{"formula": "Er2S3", "sg": "#11", "xc": "r2SCAN", "modulus of elasticity in shear [GPa]": 35.6, "E [GPa]": 93.1, "Poisson coefficient": 0.31, "ρ_calc [g/cm³]": 6.38, "bulk modulus of elasticity [GPa]": 79.8, "universal anisotropy": 0.58, "measured": "Er2S3 (monoclinic, P21/m): density = 6.21 g/cm³"}
{"formula": "BaIn(BF4)F2", "sg": "P1", "xc": "r2SCAN", "modulus of elasticity in shear [GPa]": 11.9, "E [GPa]": 30.6, "Poisson coefficient": 0.29, "ρ_calc [g/cm³]": 4.34, "bulk modulus of elasticity [GPa]": 21.1, "universal anisotropy": 1.6}
{"formula": "SrCa2LaIr", "sg": "#123", "xc": "r2SCAN", "modulus of elasticity in shear [GPa]": 19.2, "E [GPa]": 48.8, "Poisson coefficient": 0.27, "ρ_calc [g/cm³]": 4.48, "bulk modulus of elasticity [GPa]": 34.0, "universal anisotropy": 0.64}
{"formula": "Ti4RhIr", "sg": "#123", "xc": "r2SCAN", "modulus of elasticity in shear [GPa]": 99.7, "E [GPa]": 253, "Poisson coefficient": 0.27, "ρ_calc [g/cm³]": 8.85, "bulk modulus of elasticity [GPa]": 183, "universal anisotropy": 0.14}
{"formula": "Tl4GeS4", "sg": "#9", "xc": "r²SCAN+rVV10", "modulus of elasticity in shear [GPa]": 6.8, "E [GPa]": 18.7, "Poisson coefficient": 0.37, "ρ_calc [g/cm³]": 6.88, "bulk modulus of elasticity [GPa]": 23.0, "universal anisotropy": 2.4, "measured": "Tl4GeS4 (monoclinic): density = 6.84 g/cm³ (X-ray density)"}
{"formula": "Gd2Mo2C3", "sg": "#12", "xc": "r2SCAN", "modulus of elasticity in shear [GPa]": 98.7, "E [GPa]": 245, "Poisson coefficient": 0.24, "ρ_calc [g/cm³]": 8.51, "bulk modulus of elasticity [GPa]": 155, "universal anisotropy": 0.29}
{"formula": "ScTiCu4Ga2", "sg": "#123", "xc": "r2SCAN", "modulus of elasticity in shear [GPa]": 53.5, "E [GPa]": 142, "Poisson coefficient": 0.32, "ρ_calc [g/cm³]": 7.32, "bulk modulus of elasticity [GPa]": 134, "universal anisotropy": 2.4}
{"formula": "YRhAu2", "sg": "I4/mmm", "xc": "r2SCAN", "modulus of elasticity in shear [GPa]": 52.0, "E [GPa]": 139, "Poisson coefficient": 0.34, "ρ_calc [g/cm³]": 13.4, "bulk modulus of elasticity [GPa]": 141, "universal anisotropy": 0.71}
{"formula": "Na2Te4O9", "sg": "#2", "xc": "r2SCAN", "modulus of elasticity in shear [GPa]": 17.6, "E [GPa]": 44.3, "Poisson coefficient": 0.26, "ρ_calc [g/cm³]": 4.96, "bulk modulus of elasticity [GPa]": 26.2, "universal anisotropy": 2.9}
{"formula": "SrNi4GeP2", "sg": "#123", "xc": "r2SCAN", "modulus of elasticity in shear [GPa]": 30.6, "E [GPa]": 83.6, "Poisson coefficient": 0.37, "ρ_calc [g/cm³]": 6.10, "bulk modulus of elasticity [GPa]": 103, "universal anisotropy": 1.3}
{"formula": "BaGeSiS4", "sg": "#11", "xc": "r²SCAN+rVV10", "modulus of elasticity in shear [GPa]": 14.4, "E [GPa]": 37.3, "Poisson coefficient": 0.29, "ρ_calc [g/cm³]": 3.42, "bulk modulus of elasticity [GPa]": 28.1, "universal anisotropy": 3.8}
{"formula": "YPtIn", "sg": "#189", "xc": "r2SCAN", "modulus of elasticity in shear [GPa]": 33.2, "E [GPa]": 90.4, "Poisson coefficient": 0.36, "ρ_calc [g/cm³]": 10.2, "bulk modulus of elasticity [GPa]": 109, "universal anisotropy": 1.1}
{"formula": "BaMg", "sg": "#221", "xc": "r2SCAN", "modulus of elasticity in shear [GPa]": 11.0, "E [GPa]": 27.0, "Poisson coefficient": 0.23, "ρ_calc [g/cm³]": 3.19, "bulk modulus of elasticity [GPa]": 16.6, "universal anisotropy": 2.0}
{"formula": "Y2As4O9", "sg": "#2", "xc": "r2SCAN", "modulus of elasticity in shear [GPa]": 29.3, "E [GPa]": 71.2, "Poisson coefficient": 0.22, "ρ_calc [g/cm³]": 4.65, "bulk modulus of elasticity [GPa]": 34.8, "universal anisotropy": 1.9}
{"formula": "C26H30Cu2N4O10", "sg": "#2", "xc": "r²SCAN+rVV10", "modulus of elasticity in shear [GPa]": 7.8, "E [GPa]": 20.5, "Poisson coefficient": 0.32, "ρ_calc [g/cm³]": 1.73, "bulk modulus of elasticity [GPa]": 15.1, "universal anisotropy": 4.8}
{"formula": "MgZr4Rh5", "sg": "#123", "xc": "r2SCAN", "modulus of elasticity in shear [GPa]": 31.5, "E [GPa]": 88.5, "Poisson coefficient": 0.41, "ρ_calc [g/cm³]": 8.73, "bulk modulus of elasticity [GPa]": 156, "universal anisotropy": 2.4}